DFT results

Q: What does r²SCAN give for cubic Y$_6$Mg$_{23}$As [No. 225]?
A: The absorption of a small sphere in water (400 to 700 nm) is 15 μm²/μm³ and the absorption of a small sphere in water (700 to 1350 nm) is 4.1 μm²/μm³.

Q: What does r²SCAN give for Zr4PdZn3 [P4/mmm]?
A: The absorption of a small sphere in water (400 to 700 nm) is 17 μm²/μm³ and the absorption of a small sphere in water (700 to 1350 nm) is 4.8 μm²/μm³.

Q: What does r²SCAN give for Ti2Ni2Ga [P42/mnm]?
A: The absorption of a small sphere in water (400 to 700 nm) is 12 μm²/μm³ and the absorption of a small sphere in water (700 to 1350 nm) is 3.8 μm²/μm³.

Task: estimate the r²SCAN result for hexagonal Y$_6$RhAl$_2$ [No. 189].
Answer: absorption of a small sphere in water (400 to 700 nm) 20 μm²/μm³ and absorption of a small sphere in water (700 to 1350 nm) 7.1 μm²/μm³

Q: What does r²SCAN give for D024 TiPt$_3$?
A: The absorption of a small sphere in water (400 to 700 nm) is 6.0 μm²/μm³ and the absorption of a small sphere in water (700 to 1350 nm) is 2.4 μm²/μm³.

Task: estimate the r²SCAN result for monoclinic Sc$_4$GaAsSe$_2$ [No. 10].
Answer: absorption of a small sphere in water (400 to 700 nm) 18 μm²/μm³ and absorption of a small sphere in water (700 to 1350 nm) 8.1 μm²/μm³

Task: estimate the r²SCAN result for hexagonal NbVB$_4$ [No. 191].
Answer: absorption of a small sphere in water (400 to 700 nm) 21 μm²/μm³ and absorption of a small sphere in water (700 to 1350 nm) 3.0 μm²/μm³

Task: estimate the r²SCAN+rVV10 result for rhombohedral K$_3$Pd$_3$As$_2$ [No. 166].
Answer: absorption of a small sphere in water (400 to 700 nm) 18 μm²/μm³ and absorption of a small sphere in water (700 to 1350 nm) 13 μm²/μm³

Q: What does r²SCAN give for cubic HfNiPdSn [No. 216]?
A: The absorption of a small sphere in water (400 to 700 nm) is 13 μm²/μm³ and the absorption of a small sphere in water (700 to 1350 nm) is 5.8 μm²/μm³.

Task: estimate the r²SCAN result for NdMgNi4H7 [F-43m].
Answer: absorption of a small sphere in water (400 to 700 nm) 18 μm²/μm³ and absorption of a small sphere in water (700 to 1350 nm) 7.7 μm²/μm³

Task: estimate the r²SCAN result for hexagonal Ir$_6$Ga$_3$Sn$_2$B$_2$ [No. 189].
Answer: absorption of a small sphere in water (400 to 700 nm) 14 μm²/μm³ and absorption of a small sphere in water (700 to 1350 nm) 8.1 μm²/μm³

Q: What does r²SCAN give for monoclinic Ti$_3$Rh$_2$Pd$_2$ [No. 12]?
A: The absorption of a small sphere in water (400 to 700 nm) is 9.0 μm²/μm³ and the absorption of a small sphere in water (700 to 1350 nm) is 4.3 μm²/μm³.